Calculated properties

Sc4CdMgO2 in #166, superlattice with 1/1 periodicity by HSE06 -> electronic density of states near the Fermi level (within about 0.4 eV) 0.449 states/eV per atom
CrW4 in #166 by OFR2 -> electronic density of states near the Fermi level (within about 0.4 eV) 0.574 states/eV per atom
Pt2Ir2W in #85, superlattice with 2/2 periodicity by PBEsol -> electronic density of states near the Fermi level (within about 0.4 eV) 0.858 states/eV per atom
Ti2SeS in #187, superlattice with 2/2 periodicity by r2SCAN -> electronic density of states near the Fermi level (within about 0.4 eV) 0.301 states/eV per atom
Ga4WCrTi4 in #83 by BLYP -> electronic density of states near the Fermi level (within about 0.4 eV) 0.669 states/eV per atom, spin polarization near the Fermi level -18.13 %, maximum spin magnetic moment on a single atom 2.580 Bohr magnetons
Pt4RhCo in #65, superlattice with 1/1 periodicity by MS-B86bl -> electronic density of states near the Fermi level (within about 0.4 eV) 1.051 states/eV per atom, spin polarization near the Fermi level -17.33 %, maximum spin magnetic moment on a single atom 2.243 Bohr magnetons
Ti2TaMoCu2 in P4mm, 1 + 1 superlattice by LDA -> electronic density of states near the Fermi level (within about 0.4 eV) 0.758 states/eV per atom
HfFeIr2Co2AlGa in P-4m2, 1 + 1 superlattice by BLYP -> electronic density of states near the Fermi level (within about 0.4 eV) 0.685 states/eV per atom, spin polarization near the Fermi level -38.19 %, maximum spin magnetic moment on a single atom 2.877 Bohr magnetons